We ran PET-OMat-S (machine-learned potential) on FeCo9 [Amm2] (-3% uniaxial strain along [010]) and found that its volume is 10.6 Å³/atom.